DFT results

Task: estimate the DFT-r2SCAN result for AcMnPO in P4/nmm, no. 129.
Answer: calculated density 6.96 g/cc and E$_{coh}$ 5.45 eV/atom

Task: estimate the DFT-r2SCAN result for Cs$_{2}$LiTlF$_{6}$ in Fm$\bar{3}$m, no. 225.
Answer: volume 17 Å³ per atom

Q: What does r²SCAN+U give for orthorhombic perovskite CaCoO3 in Pnma?
A: The net magnetic moment μ is 0.0 μB per atom.

Task: estimate the DFT-r2SCAN result for Zr$_{2}$N in P2/m, no. 10.
Answer: ΔH$_{f}$ -1.3 eV/atom

Q: What does PBE+D3 give for RhTe$_{2}$I in Pca2$_{1}$, no. 29?
A: The calculated density is 7.55 g/cc.

Task: estimate the r²SCAN+U result for LiMn$_{15}$O$_{32}$ in Fmmm, no. 69 (remark: the magnetic order is undecided).
Answer: net magnetic moment μ 0.3 μB per atom

Task: estimate the DFT-r2SCAN result for TaON in Pmn2$_{1}$, no. 31.
Answer: calculated density 11.24 g/cc and energy relative to competing phases 92 meV per atom

Task: estimate the DFT-HSE06 result for Ge(OH)$_{2}$ in P$\bar{3}$m1, no. 164.
Answer: theoretical smallest valence-to-conduction band separation at the same k-point 3.78 eV

Q: What does DFT-r2SCAN give for cubic ScB$_{12}$?
A: The ΔH$_{f}$ is -0.2 eV/atom.

Task: estimate the r²SCAN fit to orders, mean field result for KCr$_{5}$Se$_{8}$ in C2/m, no. 12.
Answer: mean-field T$_{C}$ from exchange constants fitted to the energies of magnetic configurations 267 K

Q: What does r²SCAN+rVV10 give for MnI$_{2}$·2H$_{2}$O in C2/m, no. 12?
A: The ΔH$_{f}$ is -1.0 eV/atom.
Experimentally, MnI2(H2O)2 (phase not stated) has a formation enthalpy of -194.5 kcal/mol, or -0.9371 eV/atom (298 K).

Q: What does DFT-r2SCAN give for Ba$_{2}$PaPuO$_{6}$ in Fm$\bar{3}$m, no. 225?
A: The ΔH$_{f}$ is -3.5 eV/atom.

Q: What does DFT-PBE give for U4Ga13 in Im-3m?
A: The calculated density is 9.46 g/cc, the energy relative to competing phases is 40 meV per atom, the E$_{coh}$ is 3.69 eV/atom and the total density of states (TDOS) at E$_{F}$ is 0.85 per eV per atom.

Task: estimate the DFT-HSE06 result for 1T-LiTiSe$_{2}$ in P$\bar{3}$m1, no. 164.
Answer: theoretical VBM–CBM gap 1.1 eV

Q: What does DFT-PBE give for Sc$_{2}$MgGa$_{2}$ in P4/mbm, no. 127?
A: The calculated density is 4.18 g/cc, the energy relative to competing phases is -17 meV per atom, the E$_{coh}$ is 3.51 eV/atom and the total density of states (TDOS) at E$_{F}$ is 0.76 per eV per atom.

Task: estimate the r²SCAN+rVV10 result for KMnSb$_{2}$ in I4/mmm, no. 139.
Answer: calculated density 4.62 g/cc, energy relative to competing phases 58 meV per atom, E$_{coh}$ 2.85 eV/atom and total density of states (TDOS) at E$_{F}$ 0.36 per eV per atom